DFT results

Task: estimate the HSE06+D3 result for BCl₃ (P6₃/m) (at 2 GPa).
Answer: change in volume -20.58 %

Task: estimate the Stillinger-Weber (force field) result for CdHg₄Se₄Te (I4̄m2).
Answer: elastic constant C44 23.20 GPa, Poisson's ratio (Hill average) 0.328, longitudinal speed of sound in a polycrystal 3.104 km/s, transverse speed of sound in a polycrystal 1.571 km/s and elastic Debye temperature 170.5 K

Q: What does PET-MAD-S 1.6 (machine-learned potential) give for NaGaTe₂ (P4̄m2)?
A: The energy of formation is -0.68 eV/atom.

Q: What does HSE06 give for WVZrSnS₈ (P1̄)?
A: The bulk modulus is 41 GPa.

Q: What does LDA give for Ga₄Se₃S (P6₃mc)?
A: The computed band gap is 0.86 eV.

Task: estimate the WC result for Ba2LuO3Cl (P4/nmm) (remark: doubtful: it includes the strain energy of another functional's geometry).
Answer: energy of formation -3.22 eV/atom

Q: What does RPA@r2SCAN give for ZnSiN₂ (R3m)?
A: The energy of formation is -0.60 eV/atom.

Q: What does PBEsol give for Sc₆Co₃InGa₂ (Cmmm)?
A: The energy of formation is -0.48 eV/atom.

Task: estimate the SevenNet-l3i5 (machine-learned potential) result for Mg2Cd3ZnO6 (C2).
Answer: bulk modulus 81 GPa

Q: What does PBEsol give for TiZr₃N₄ (Pmmm)?
A: The density of states within about 0.2 eV of the Fermi level is 0.352 states/eV per atom.

Task: estimate the r2SCAN result for MgLa₂SiO₆ (R3̄).
Answer: hole mass (harmonic mean over directions) 1.788 m_e

Q: What does r2SCAN give for PtAg5 (P2/m)?
A: The density of states within about 0.4 eV of the Fermi level is 0.258 states/eV per atom and the highest zone-centre vibration of the computed cell is 177.9 cm⁻¹.

Q: What does r2SCAN give for Hf2AlSi2 (Immm)?
A: The lowest optical phonon at the zone centre (negative if imaginary) is 93.48 cm⁻¹.

Task: estimate the r2SCAN result for AgSn₃ (R3̄m) (remark: doubtful).
Answer: lattice constant c 19.13 Å

Q: What does LC-ωPBE give for Ba₄Ge₃O₁₀ (I4/mmm)?
A: The volume is 12.9 Å³/atom.

Q: What does PBEsol give for PbSnO₃ (R3̄) (lattice parameters set to CdSnO₃ values) (remark: without LO-TO splitting)?
A: The top optical phonon is 650 cm-1.

Task: estimate the PBEsol result for BeAg₂GeS₄ (I4̄).
Answer: lowest optical phonon at the zone centre (negative if imaginary) 35.80 cm⁻¹, mean electronic relative permittivity 7.847, mean lattice thermal conductivity at 300 K 1.373 W/(m K), lattice thermal conductivity across the c axis at 300 K 1.511 W/(m K), lattice thermal conductivity along the c axis at 300 K 1.097 W/(m K) and mean lattice thermal conductivity at 300 K with a single isotope of each element 1.379 W/(m K)

Task: estimate the r2SCAN result for In₂Al₄P₃Sb₃ (P3m1).
Answer: energy of formation -0.35 eV/atom

Q: What does HSEsol give for WPt (P4/nmm)?
A: The elastic Debye temperature is 310.3 K.

Task: estimate the HSE12s result for NbMo2In9 (Fmmm).
Answer: volume 20.3 Å³/atom

Task: estimate the TASK result for Rb₄BeP₂ (R3̄m).
Answer: hole mass (harmonic mean over directions) 2.506 m_e

Task: estimate the rVV10 result for Tl₂O₂ClI (Pmm2).
Answer: volume 24.3 Å³/atom

Task: estimate the SevenNet-l3i5 (machine-learned potential) result for Ga₃AlPAs₃ (P3m1) (remark: without LO-TO splitting).
Answer: top optical phonon 341 cm-1

Q: What does r2SCAN give for Ni₄NbWAl₆ (C2/m)?
A: The density is 6.989 g/cm³, the mean distance to the nearest neighbour is 2.551 Å, the lattice constant a is 7.671 Å, the lattice constant b is 7.133 Å, the lattice constant c is 6.155 Å and the β of the conventional cell is 108.2 °.

Q: What does r2SCAN give for Ni₅PtRh₂ (I4/mmm) (remark: doubtful: the cell and its end members may not have kept one structure)?
A: The energy of mixing from Ni3Rh and Pt3Rh in the Pm-3m structure is -13.47 meV/atom.

Task: estimate the rigid-ion Morse (force field) result for rutile GeO₂ (P4₂/mnm) (under +3.6% shear between [001] and [100]).
Answer: energy relative to the unstrained cell 6.426 meV/atom and shear stress 6.076 GPa

Task: estimate the LDA result for Pt₃In₄ (R3̄m) (remark: doubtful: it includes the strain energy of another functional's geometry).
Answer: energy of formation -0.44 eV/atom

Q: What does PBEsol+DMFT give for LaPdMnGe₂ (I4̄m2) (at 20 GPa)?
A: The largest lasting moment of a d shell in the paramagnet is 2.729 μB and the largest instantaneous moment of a d shell is 3.087 μB.

Q: What does MACE-MPA-0 (machine-learned potential) give for Fe₅Ru (C2/m) (remark: without LO-TO splitting)?
A: The top optical phonon is 247 cm-1.

Task: estimate the PBEsol result for Mg₂ZrIn (P4/mmm).
Answer: bulk modulus 71 GPa

Q: What does PBEsol give for HfScNi₄Si₄ (Cmmm)?
A: The longitudinal speed of sound in a polycrystal is 6.217 km/s, the transverse speed of sound in a polycrystal is 3.255 km/s and the elastic Debye temperature is 456.6 K.

Task: estimate the DD-PBE0 result for Si3CO8 (P1).
Answer: computed band gap 10.88 eV